Computed values

compound; symmetry; theory; result
NiNSe; No. 14; r2SCAN+rVV10; "interband part of Im ε(ω) at a photon energy of 0.5 eV 27; interband part of Im ε(ω) at a photon energy of 0.75 eV 22; interband part of Im ε(ω) at a photon energy of 1 eV 21; interband part of Im ε(ω) at a photon energy of 1.25 eV 18; interband part of Im ε(ω) at a photon energy of 1.5 eV 17; interband part of Im ε(ω) at a photon energy of 2 eV 10"
Sc2PdGe3; Cm; r2SCAN meta-GGA; "V_zz(Pd) 4.61 ×10²¹ V/m²; EFG asymmetry (Pd) 0.70; abs(C_Q) for Pd 73.5 MHz; highest zero-field quadrupole resonance frequency of the Pd nuclei 20.4 MHz"